Computed values

When Zr8FeNi3 in No. 89 is calculated with BLYP (remark: doubtful: it includes the strain energy of another functional's geometry), the excess enthalpy over a mechanical mixture of I4/mcm Zr2Ni and I4/mcm Zr2Fe is 6.323 meV per atom.